Calculated properties

Within transition-state theory on rev-vdW-DF2//r²SCAN+rVV10 (no better than guessing on published processes), the initial uptake of MoCl5 after the inhibitor butanal (100 Pa; a full layer wherever it stays) on bare Mo(110) versus methylated amorphous SiO2 (a model of SiOCH), with 2.8 Si-CH3 and 1.4 OH per nm² (precursor at 10 Pa) (remark: this method missed its lab check on sticking probabilities; first steps on ideal surfaces, not a film's selectivity; one patch of a glass that a learned potential made; the slab may have a lower form; this approach missed its lab check on selectivity; uptake on Mo(110) is rough) is found to have a log10 of the uptake rate ratio of Mo(110) to SiOCH at 250 °C of -2.3.